When an O atom (bonded to 1 In and 3 Zn; 2.30 Å from the defect) at an O vacancy (charge 0; the missing O was bonded to 1 In, 1 Ga and 2 Zn; nearest metals In at 1.9 Å, Zn at 2.0 Å, Zn at 2.2 Å, Ga at 2.3 Å and Zn at 3.6 Å) in a-InGaZnO4 at a low density of 5.53 g/cm³ is calculated with HSE06 on r2SCAN geometries (remark: such values missed their lab check; a learned potential made the glass), the ¹⁷O quadrupole coupling constant (C_Q) is -1.13 MHz.
When the elementary step CH2C(O)CHCCHC* + O* → CHC(O)CHCCHC* + OH* on Ru(0001) is calculated with rev-vdW-DF2, the d(C–H) at the transition state for the bond being cleaved is 1.57 Å, the d_TS(H-O), forming bond is 1.26 Å, the absolute value of the transition-state imaginary frequency, frozen slab is 1570 cm-1, the transition-state net Bader charge of the adsorbate is -2.12 e and the zero-point energy contribution to the forward activation barrier is -0.18 eV.